{"formula": "VSn2Se6", "sg": "C2/m", "case": "+2% uniaxial strain along [010]", "xc": "MS-PBEl", "net magnetization [μB/atom]": 0.13}
{"formula": "Ta2MnCuPt12", "sg": "I4/mmm", "case": "+0.5% biaxial strain in the (001) plane", "xc": "r²SCAN", "net magnetization [μB/atom]": 0.31}
{"formula": "hexagonal ErZn₅", "sg": "P6/mmm, no. 191", "xc": "PBEsol+SOC", "net magnetization [μB/atom]": 0.39}
{"formula": "tetragonal AgCMnSc₂", "sg": "P4/mmm, no. 123", "case": "+2.25% [001]/[110] shear strain", "xc": "MVS", "net magnetization [μB/atom]": 0.00}
{"formula": "cubic CoHfMnRh", "sg": "F4̄3m, no. 216", "case": "+1% uniaxial strain parallel to [001]", "xc": "PBEsol+SOC", "net magnetization [μB/atom]": 1.24}
{"formula": "RuCo2NiGe2", "sg": "P3m1", "xc": "GAM", "net magnetization [μB/atom]": 0.36}
{"formula": "tetragonal CrMn₂Se₄", "sg": "P4̄2m, no. 111", "xc": "rev-vdW-DF2+SOC", "remark": "doubtful: the run may have ended in a false, metastable or unconverged electronic or spin state", "net magnetization [μB/atom]": 1.02}
{"formula": "tetragonal Cl₅NiTl₂", "sg": "I4mm, no. 107", "xc": "mBJ", "net magnetization [μB/atom]": 0.12}
{"formula": "monoclinic Ag₄Co₃Cu", "sg": "P2/m, no. 10", "xc": "rSCAN", "net magnetization [μB/atom]": 0.72}
{"formula": "Mn2FePtPd2", "sg": "P4mm", "case": "-1.5% uniaxial strain along [110]", "xc": "GGA-PBEsol", "remark": "not the ground state", "net magnetization [μB/atom]": 1.97}
{"formula": "tetragonal Cr₂NiZn", "sg": "P4/mmm, no. 123", "xc": "HSE03", "net magnetization [μB/atom]": 0.00}
{"formula": "tetragonal Ba₅Mn₅O₁₃", "sg": "P4/m, no. 83", "xc": "r2SCAN+rVV10", "net magnetization [μB/atom]": 0.83}